With r2SCAN, we obtain for AgCl2O2Os (space group Amm2, orthorhombic) a photon-energy span of the optically clear window above the lowest-lying plasmon mode of 0.66 eV, a photon-energy span of the hyperbolic band of 2.04 eV, a metric chroma (C*) of 60, a lightness L* of 73, a CIELAB a* of 9 and a b* (yellowness/blueness) of 59.

With r2SCAN with spin-orbit coupling, by independent particles and with the shift to HSE06's gap, at long wavelengths, we obtain for AsHgO3 (space group P-31m, trigonal) (gap: HSE06, wavelength: 589, thickness: 500) a static refractive index (independent-particle approximation with spin-orbit coupling) of 2.01 and a static-limit birefringence Δn(0) at the independent-particle level (SOC included) of 0.247.

Calculations on magnesium wolframate (MgWO4) (space group C2/m, monoclinic) with r2SCAN yield a ρ_calc of 5.94 g/cm3, a decomposition energy ΔE_d (compound minus competing phases) of 37 meV/atom and a cohesive energy of 6.12 eV per atom. As measured, MgWO4 (P2/c) has a density of 6841 kg/m³.

Calculations on bismuth tellurium chloride (BiTeCl) (space group Pmmn, orthorhombic) with r2SCAN+rVV10 yield an average volume per atom of 34.0 A^3/atom.